DFT-HSE06 gives triclinic Pr₃CBr₅ [P1̄] (remark: 4f levels left out) a calculated E_gap of 0.87 eV.
DFT-HSE06 gives K7CaY2B15O30 [R32] a calculated E_gap of 6.15 eV.
GW (G₀W₀@r2SCAN) predicts that orthorhombic YLaO₃ [Ibca] has a calculated E_gap of 5.73 eV.
r2SCAN+rVV10 gives monoclinic In₂CuSe₃I [Cm] a calculated E_gap of 0.53 eV.
DFT-HSE06 predicts that V3O5F3 [Cc] has a calculated E_gap of 2.21 eV.
DFT-HSE06 predicts that rhombohedral SiI₃ [R3̄] has a calculated E_gap of 3.69 eV.
DFT-HSE06 predicts that tetragonal Zr₃Bi₄Ba₈O₂₄ [I4/mmm] has a calculated E_gap of 3.21 eV.
DFT-HSE06 predicts that trigonal Y₂H₂BrCl₃ [P3m1] has a calculated E_gap of 5.12 eV.
r2SCAN+rVV10 predicts that Rb2HgPtBr6 [Fm-3m] has a calculated E_gap of 0.00 eV.
DFT-HSE06 predicts that tetragonal La₃As₂O₇Br [P4₂/mnm] has a calculated E_gap of 4.26 eV.
DFT-HSE06 predicts that rhombohedral Cr₂S₃O₁₂ [R3̄] has a calculated E_gap of 4.80 eV.
DFT-r2SCAN gives monoclinic Sr₂SiO₄ [P2₁/m] a calculated E_gap of 4.99 eV.
DFT-r2SCAN gives Ti8C3O3N [R-3m] a calculated E_gap of 0.00 eV.
DFT-HSE06 gives BiMgFe2O6 [R3] a calculated E_gap of 0.14 eV.
DFT-HSE06 gives cubic Co₅CuS₈ [F4̄3m] a calculated E_gap of 0.00 eV.
DFT-HSE06 predicts that monoclinic NpU₂Cs₂Se₆ [C2/m] has a calculated E_gap of 0.44 eV.
DFT-r2SCAN gives monoclinic Sr₂BN₂I [P2₁/m] a calculated E_gap of 3.03 eV.
DFT-HSE06 predicts that orthorhombic Sn₂TiCuS₅ [Cmc2₁] has a calculated E_gap of 0.00 eV.
DFT-HSE06 predicts that orthorhombic C₃H₁₀Cd₂N₂Se₂ [Cmc2₁] has a calculated E_gap of 3.40 eV.
DFT-HSE06 gives triclinic Gd₂ZnS₂O₁₄Te₂ [P1̄] a calculated E_gap of 5.79 eV.
r2SCAN+rVV10 gives monoclinic Pa₂LiCs₂Se₆ [C2/m] a calculated E_gap of 0.42 eV.
DFT-HSE06 gives monoclinic C₂H₁₂Br₄HgN₆ [C2/c] a calculated E_gap of 4.04 eV.
r2SCAN+rVV10 gives Hg2SnS2Br2 [P21/c] a calculated E_gap of 2.09 eV.
DFT-r2SCAN gives KBaCoH6 [F-43m] a calculated E_gap of 2.33 eV.
DFT-HSE06 gives monoclinic PrBr₂Cl [P2₁/m] (remark: 4f levels left out) a calculated E_gap of 4.68 eV.
DFT-r2SCAN gives rhombohedral Al₃PtPd₃Ge [R3] a calculated E_gap of 0.00 eV.
DFT-HSE06 gives EuInI3 [Cmcm] a calculated E_gap of 2.82 eV.
DFT-r2SCAN gives tetragonal Fe₅Nb₂TaB₂ [P4/mbm] a calculated E_gap of 0.00 eV.
DFT-HSE06 predicts that monoclinic HfZn₂O₄ [C2/m] has a calculated E_gap of 4.56 eV.
DFT-r2SCAN predicts that BaLaF6 [P-1] has a calculated E_gap of 1.41 eV.
r2SCAN+U predicts that triclinic V₄O₃F₉ [P1] has a calculated E_gap of 1.17 eV.
DFT-HSE06 gives triclinic WVMg₂O₆ [P1] a calculated E_gap of 1.15 eV.